compound  case  method  remark  thermochemical threshold at 0 K [eV]
gas-phase dissociative electron attachment e⁻ + SiF3(OMe) → SiF3⁻ + OCH3  -  r²SCAN-D4//ωB97X-D3(BJ)  not checked against measurements  2.88
fragmentation of an isolated RuH(PF3) molecule into RuH⁻ and PF3 upon electron attachment  -  CCSD(T)//ωB97X-D3(BJ)  not checked against measurements  1.38
the gas-phase dissociative ionization e⁻ + ClCN → CN⁺ + Cl + 2 e⁻  parent molecule: cyanogen chloride  CCSD(T)//ωB97X-D3(BJ)  -  18.30
the gas-phase dissociative electron attachment e⁻ + AlHFCl → AlHCl⁻ + F  -  PBE0-D3(BJ)//ωB97X-D3(BJ)  not checked against measurements  4.96
dissociative electron ionisation of an isolated Fe(NO)2 molecule into Fe(NO)⁺, neutral NO and 2 outgoing electrons  -  CCSD(T)//ωB97X-D3(BJ)  not checked against measurements  9.28
gas-phase DI channel e⁻ + MnOBr → 2e⁻ + MnO⁺ + Br  -  B2GP-PLYP-D3(BJ)//ωB97X-D3(BJ)  not checked against measurements  11.72
gas-phase ion-pair formation e⁻ + AlMe3(NMe3) → AlMe2(NMe3)⁺ + CH3⁻ + e⁻  -  B2GP-PLYP-D3(BJ)//ωB97X-D3(BJ)  not checked against measurements  8.26
dissociative electron capture by gaseous RhHCl2 to give RhHCl⁻ and atomic chlorine  -  CCSD(T)//ωB97X-D3(BJ)  not checked against measurements; a ground state's spin is unsure  0.76
fragmentation of an isolated AlCl3(AsH3) molecule into AlCl3⁻ and AsH3 upon electron attachment  -  PBE0-D3(BJ)//ωB97X-D3(BJ)  not checked against measurements  -0.74
the gas-phase dissociative electron attachment e⁻ + BFCl2 → BFCl⁻ + Cl  -  B2GP-PLYP-D3(BJ)//ωB97X-D3(BJ)  not checked against measurements  3.83
gas-phase dissociative electron attachment e⁻ + WOCl4(PMe3) → WOCl4⁻ + PMe3  -  PBE0-D3(BJ)//ωB97X-D3(BJ)  not checked against measurements  -2.42
dissociative electron capture by gaseous NClBr to give NCl⁻ and atomic bromine  -  PBE0-D3(BJ)//ωB97X-D3(BJ)  not checked against measurements  0.91
dissociative electron capture by Ag(PH3) in the gas phase to form Ag⁻ and PH3  -  ωB97M-V//ωB97X-D3(BJ)  not checked against measurements  -0.92
the gas-phase dissociative electron attachment e⁻ + AlCl(NH2)2 → Al(NH2)2⁻ + Cl  -  CCSD(T)//ωB97X-D3(BJ)  not checked against measurements  4.15
gas-phase ion-pair formation e⁻ + Rh(allyl)2 → Rh(allyl)⁺ + allyl⁻ + e⁻  -  PBE0-D3(BJ)//ωB97X-D3(BJ)  not checked against measurements  9.00
the gas-phase dissociative ionization e⁻ + ZnMe(hmds) → Zn(hmds)⁺ + CH3 + 2 e⁻  hmds: bis(trimethylsilyl)amido  PBE0-D3(BJ)//ωB97X-D3(BJ)  not checked against measurements  10.42
the gas-phase dissociative electron attachment e⁻ + SeH(OtBu) → Se(OtBu) + H⁻  -  CCSD(T)//ωB97X-D3(BJ)  not checked against measurements  2.22
the gas-phase dissociative ionization e⁻ + SiCl3(Me-amd) → SiCl2(Me-amd)⁺ + Cl + 2 e⁻  Me-amd: N,N'-dimethylacetamidinato  ωB97M-V//ωB97X-D3(BJ)  not checked against measurements  9.45
the gas-phase dissociative electron attachment e⁻ + HfF(OH)2 → Hf(OH)2⁻ + F  -  CCSD(T)//ωB97X-D3(BJ)  not checked against measurements  6.41
gas-phase ion-pair formation e⁻ + CuCl(thf) → CuCl⁻ + THF⁺ + e⁻  thf: tetrahydrofuran  ωB97M-V//ωB97X-D3(BJ)  not checked against measurements  9.34
gas-phase dissociative electron attachment e⁻ + ZnCl(OMe) → Zn(OMe)⁻ + Cl  -  ωB97M-V//ωB97X-D3(BJ)  not checked against measurements  2.79
loss of Br⁻ from MnBr(CO)5 on gas-phase electron attachment to leave neutral Mn(CO)5  -  ωB97M-V//ωB97X-D3(BJ)  not checked against measurements  -0.36
the gas-phase dissociative electron attachment e⁻ + CoI(CO)2 → CoI(CO)⁻ + CO  -  r²SCAN-D4//ωB97X-D3(BJ)  not checked against measurements  -0.75
the gas-phase dissociative ionization e⁻ + GaMe2F → GaMe2⁺ + F + 2 e⁻  -  CCSD(T)//ωB97X-D3(BJ)  not checked against measurements  11.85